When tetragonal Cs2SeI4 (I4/mmm, No. 139) ((001) in-plane biaxial strain of -2.4%) is calculated with r²SCAN+D3(BJ), the elastic strain energy is 3.058 meV per atom and the average in-plane stress (σ_xx + σ_yy)/2 (tensile > 0) is -0.429 GPa.
We ran EAM (force field) on tetragonal PtTa (P4/nmm, No. 129) ((100) in-plane biaxial strain of +1.5%) and found that its elastic strain energy is 2.457 meV per atom and its average in-plane stress (σ_xx + σ_yy)/2 (tensile > 0) is 1.474 GPa.
When rhombohedral SnGe3 (R3m, No. 160) ((0001) in-plane biaxial strain of +0.5%) is calculated with SevenNet-l3i5 (machine-learned potential), the elastic strain energy is 0.324 meV per atom and the average in-plane stress (σ_xx + σ_yy)/2 (tensile > 0) is 0.395 GPa.
When orthorhombic InScY2N4 (Cmmm, No. 65) (-1% axial strain in the [010] direction) is calculated with DFT-PBEsol, the elastic strain energy is 1.079 meV per atom and the applied uniaxial stress (σ > 0 for tension) is -2.516 GPa.
We ran DFT (r2SCAN) on rhombohedral HgCd3Te4 (R3m, No. 160) (ε = +2.25% along [1-100], all other strain components zero) and found that its elastic strain energy is 3.435 meV per atom and its applied uniaxial stress (σ > 0 for tension) is 1.369 GPa.
When delafossite silver indium oxide (R-3m, No. 166) (-2.4% axial strain in the [1-100] direction) is calculated with DFT (r2SCAN), the elastic strain energy is 3.803 meV per atom and the applied uniaxial stress (σ > 0 for tension) is -3.419 GPa.
We ran DFT-PBEsol on orthorhombic potassium niobium oxide ((010) in-plane biaxial strain of -0.8%) and found that its elastic strain energy is 1.765 meV per atom and its average in-plane stress (σ_xx + σ_yy)/2 (tensile > 0) is -2.784 GPa.
We ran hybrid DFT (HSE06) on hexagonal zirconium dialuminide (P6/mmm, No. 191) (-4.5% axial strain in the [1-100] direction) (remark: doubtful) and found that its elastic strain energy is 17.89 meV per atom.
When rhombohedral strontium zinc oxide (R-3m, No. 166) ((0001) in-plane biaxial strain of +2.4%) is calculated with SevenNet-0 (machine-learned potential), the elastic strain energy is 5.240 meV per atom and the average in-plane stress (σ_xx + σ_yy)/2 (tensile > 0) is 1.730 GPa.
When orthorhombic zinc metagermanate (Amm2, No. 38) (+0.8% axial strain in the [010] direction) is calculated with DFT-PBEsol, the elastic strain energy is 0.559 meV per atom and the applied uniaxial stress (σ > 0 for tension) is 1.577 GPa.
When SiN2 (Pa-3) (+1% uniaxial strain along [111]) is calculated with GFN1-xTB (tight binding), the elastic strain energy is 1.487 meV per atom and the applied uniaxial stress (σ > 0 for tension) is 6.163 GPa.
When rhombohedral Zn4CdS2Te3 (R3m, No. 160) ((10-10) in-plane biaxial strain of +1.6%) is calculated with r²SCAN+SOC, the elastic strain energy is 4.000 meV per atom and the average in-plane stress (σ_xx + σ_yy)/2 (tensile > 0) is 1.518 GPa.
When tetragonal InPt2Mg (I4/mmm, No. 139) (+3% biaxial (001) strain at constant perpendicular cell length) is calculated with SevenNet-l3i5 (machine-learned potential), the elastic strain energy is 25.49 meV per atom and the average in-plane stress (σ_xx + σ_yy)/2 (tensile > 0) is 7.386 GPa.
When As2Se3 (C2/m) (-1.5% uniaxial strain along [010], other dimensions held) is calculated with r²SCAN+D3(BJ), the elastic strain energy is 1.940 meV per atom and the applied uniaxial stress (σ > 0 for tension) is -1.757 GPa.
When rhombohedral Pb2NaKBr6 (R3, No. 146) (ε = +2.4% along [1-100], all other strain components zero) is calculated with DFT-PBEsol, the elastic strain energy is 1.667 meV per atom and the applied uniaxial stress (σ > 0 for tension) is 0.625 GPa.
When monoclinic SnCdAg2STe3 (Cm, No. 8) (-2% axial strain in the [010] direction) is calculated with r²SCAN+rVV10, the elastic strain energy is 1.530 meV per atom and the applied uniaxial stress (σ > 0 for tension) is -0.791 GPa.